First-principles data

crystal, symmetry, theory, result
Ba4BiSbAt2, P2/m, r2SCAN+rVV10, 5s-projected electron count per Sb site in the occupied bands 1.8; Sb 5s-band center vs. VBM (occupied states) -7.38 eV; 5p-projected electron count per Sb site in the occupied bands 5.0; Sb 5p-band center vs. VBM (occupied states) -0.55 eV; 6p-projected electron count per At site in the occupied bands 5.7; At 6p-band center vs. VBM (occupied states) -3.48 eV
NbVCrRu, P4mm, r2SCAN meta-GGA, spectral reflectance R(λ) at 450 nm 58 %; spectral reflectance R(λ) at 550 nm 60 %; spectral reflectance R(λ) at 633 nm 62 %; spectral reflectance R(λ) at 650 nm 61 %
Zr3CuC, Cmcm, r2SCAN meta-GGA, ε2 at 0.5 eV excluding the intraband (Drude) term 55; ε2 at 0.75 eV excluding the intraband (Drude) term 40; ε2 at 1 eV excluding the intraband (Drude) term 34; ε2 at 1.25 eV excluding the intraband (Drude) term 32; ε2 at 1.5 eV excluding the intraband (Drude) term 26; ε2 at 2 eV excluding the intraband (Drude) term 13
Rb2HgTe, "Fm-3m, cubic", r2SCAN+rVV10 shifted to the HSE06 gap, α at 589 nm (direct transitions only) 0.00 per μm; η_max of an ideal 0.5 μm thick solar cell (direct transitions only) 8.3 %
Cs3Sn2I9, "P-3m1, trigonal", r2SCAN+rVV10, ε2 at 3 eV excluding the intraband (Drude) term 1.6; ε2 at 5 eV excluding the intraband (Drude) term 3.5
RbC2N3, "P21/c, monoclinic", r2SCAN meta-GGA, distance between the nearest carbon and nitrogen atoms 1.18 Å; distance between the nearest rubidium and nitrogen atoms 2.95 Å
Ca3In12Sn, "P4/mmm, tetragonal", r2SCAN meta-GGA, electronic density of states at the Fermi level N(EF) 0.46 per eV per atom
CuAu6Al2, "Fmmm, orthorhombic", r2SCAN meta-GGA, B0 145 GPa